Computed values

Task: estimate the B2GP-PLYP-D3(BJ)//ωB97X-D3(BJ) result for the gas-phase dissociation AsI2 → AsI + I (remark: not checked against measurements).
Answer: BDE at 0 K 1.98 eV

Q: What does B2GP-PLYP-D3(BJ)//ωB97X-D3(BJ) give for electron-impact cracking of AsClBr gas to AsCl⁺ + Br + 2e⁻ (remark: not checked against measurements)?
A: The thermodynamic threshold energy at 0 K is 11.50 eV.

Q: What does DD-RSH-CAM give for interstitial C in WO3 (P21/c) (remark: a lower state may be missing; this method missed its lab check on levels)?
A: The zero-phonon energy for hole capture at a centre of charge +3 is 2.91 eV, the relaxation energy E_rel (hole capture, initial charge +3) is 0.55 eV, the average phonon energy for hole capture in charge state +3 is 90 meV, the classical barrier for nonradiative hole capture in charge state +3 is 2.55 eV, the peak emission energy Eem for hole capture at charge +3 (if radiative) is 2.36 eV and the emission linewidth at 300 K for hole capture by the +3 charge state is 0.54 eV.

Q: What does PBE0-D3(BJ)//ωB97X-D3(BJ) give for the gas-phase dissociative electron attachment e⁻ + α-terpinene → C7H9⁻ (SMILES CC1=CC=[C]CC1) + iPr (parent molecule: 1-isopropyl-4-methyl-1,3-cyclohexadiene) (remark: not checked against measurements)?
A: The thermodynamic threshold energy at 0 K is 3.31 eV.

Q: What does LAK on r2SCAN geometries give for an In atom (bonded to 5 O; 2.63 Å from the defect) at interstitial H (charge -1; as H on metal; nearest metals Zn at 1.6 Å, Zn at 1.7 Å, In at 2.6 Å, Ga at 2.9 Å and Zn at 3.2 Å) in amorphous 2:1:1 indium-gallium-zinc oxide (remark: such values missed their lab check, which had only other elements; a learned potential made the glass; usually not the lowest form at this charge; includes a lasting rearrangement of the glass)?
A: The indium-115 quadrupolar coupling C_Q is 331 MHz.

Q: What does HSE06 (partly with r2SCAN force constants) + T-matrix and Boltzmann transport give for Zn at an interstitial site (Zn(i)) in Ge (electrically neutral, 1x10^20 defects/cc) (remark: the same calculation in r2SCAN missed its lab check; from a small supercell, whose images affect the defect strongly)?
A: The avg. phonon-defect relaxation rate 1/τ_def (f = 0.5 THz) is 0.043 ns⁻¹, the avg. phonon-defect relaxation rate 1/τ_def (f = 1 THz) is 0.95 ns⁻¹, the avg. phonon-defect relaxation rate 1/τ_def (f = 1.5 THz) is 20 ns⁻¹, the avg. phonon-defect relaxation rate 1/τ_def (f = 2 THz) is 88 ns⁻¹, the avg. phonon-defect relaxation rate 1/τ_def (f = 3 THz) is 44 ns⁻¹ and the avg. phonon-defect relaxation rate 1/τ_def (f = 4 THz) is 90 ns⁻¹.

Task: estimate the CCSD(T)//ωB97X-D3(BJ) result for the gas-phase ion-pair formation e⁻ + SeMe(iPr) → Se(iPr)⁻ + CH3⁺ + e⁻ (remark: not checked against measurements).
Answer: thermodynamic threshold energy at 0 K 10.56 eV

Task: estimate the r2SCAN+rVV10 result for a free-standing (100) film of 3 cation layers cut from body-centred tetragonal (P42/mnm) GaN (indices based on a 5.5 × 5.5 × 3.2 Å unit cell, bare surfaces) (remark: the same calculation in HSE06 missed its lab check; the k-mesh can miss a band edge).
Answer: IP (bulk VBM, average of both sides) 5.89 eV

Q: What does RPBE give for Co(0001) with 25% of its top-layer atoms replaced by Ta (remark: the added element's arrangement is assumed)?
A: The E_vac − EF is 4.6 eV.

Q: What does transition-state theory on ωB97M-V//r2SCAN+rVV10 give for the reaction SiMe2Cl2 → SiC2H6Cl* + Cl* (SiMe2Cl2 = dichlorodimethylsilane) on a-Si3N4 with 4.3 NH2/nm² and 4.3 NH/nm² (10 Pa gas pressure, 1.16 nm² cell) (remark: r2SCAN+rVV10 missed its lab check on sticking probabilities; its edge-sharing tetrahedra may be unusually reactive; one patch of a glass that a learned potential made; the slab has a lower form; with estimated vibrations)?
A: The log10[k(250 °C)/s⁻¹] for the adsorbed precursor state reacting is 3.8.

Task: estimate the r2SCAN+rVV10 result for AlMe3 adsorbed on α-cristobalite SiO2(101) with 4.9 NH2 per nm² (not dissociated, surface concentration 0.61E14 cm-2) (remark: the surface is metastable, as it has a lower form).
Answer: slab deformation energy 0.32 eV, energy cost of distorting the adsorbate from its free geometry to its adsorbed geometry 0.33 eV, adsorbate-surface interaction energy relative to the deformed fragments -2.18 eV and dispersion component of the adsorption energy from the nonlocal correlation functional -0.28 eV

Q: What does optB88-vdW//rev-vdW-DF2 give for H2 on Mo(110) (remark: the same calculation in rev-vdW-DF2 missed its lab check)?
A: The E_ads (negative if bound) is -0.35 eV.

Task: estimate the LDA result for Ge-substituted Hf0.5Zr0.5O2 with the tetragonal P42/nmc structure and an Ge cation fraction of 18.8% (no applied stress, one SQS realization with cell contents Hf13Zr13Ge6O64) (remark: the same calculation in r2SCAN+rVV10 missed its lab check; the polar phase is strongly distorted; the tetragonal cell is distorted, and is tetragonal only on average).
Answer: energy difference from the polar Pca2_1 phase, E − E(Pca2_1) -40.4 meV per formula unit

Q: What does rev-vdW-DF2 give for the reaction SiHN(CH3)2* → SiN(CH3)2* + H* on Ru/Si-terminated CsCl-type RuSi(110) (remark: this method missed its lab check)?
A: The ETS − EIS, with the adsorbed reactant as initial state is 0.40 eV.

Q: What does DD-PBE0 on HSE06 geometries give for substitutional Cl on the C site (Cl(C)) in 4H-SiC (P63mc, hexagonal) (4H polytype, charge 0, spin 1/2, on the hexagonal site of C, about Cs symmetry, nucleus: Si with 4 C at 1.88 to 1.91 Å and 1 Si at 2.64 Å, 2.64 Å from the atom with the most spin, mean of 2 alike) (remark: the isotropic part lacks core polarization)?
A: The isotropic hyperfine constant a(²⁹Si) is -22.5 MHz and the ²⁹Si anisotropic HFCC A_aniso (A∥ = A_iso + 2A_aniso) is -1.26 MHz.

Q: What does r2SCAN+rVV10 give for vacancy-compensated Cd-doped Pca2₁ Hf0.5Zr0.5O2, Cd on 3.12% of cation sites and vacancies on 1.56% of O sites (0 GPa, one Zr16Hf15CdO63 quasirandom supercell, spatially uniform +P to −P switching, cross-plane oxygen motion through Pbcm) (remark: this method missed its lab check; real films switch at far lower fields)?
A: The homogeneous-switching coercive field from the path's steepest slope, forward is 16.1 MV/cm and the ideal coercive field from the steepest point of the switching energy profile, backward is 16.1 MV/cm.